First-principles data

Q: What does MACE-MPA-0+D3(BJ) (machine-learned potential) give for Na3AuO2 (sodium gold oxide) [R-3c]?
A: The elastic modulus C44 is 6.90 GPa, the νH is 0.398, the longitudinal wave velocity of the polycrystalline aggregate is 3.419 km s⁻¹, the transverse wave speed cT in a polycrystalline solid is 1.409 km s⁻¹ and the Debye temperature from elastic constants is 190.1 K.